| compound | system | method | remark | mean F-Ti ICOHP (added F bonded to 2 Ti) [eV] | mean F-Ti bond order ICOBI (added F bonded to 2 Ti) |
|---|---|---|---|---|---|
| fluorinated TiO2 anatase (101) carrying 5.2 atop and 5.2 bridging F per square nanometre, after each of 5.2 O per square nanometre was replaced by 2 F | 1.16 nm² cell | r²SCAN+rVV10 | a rebuilt layer, which a real surface needn't reach; from a provisional projection | -3.21 | 0.39 |